| compound | space group | theory | calculated bandgap energy [eV] |
|---|---|---|---|
| AlPS₄ (aluminum thiophosphate) | I222, #23 | DFT-LDA | 2.08 |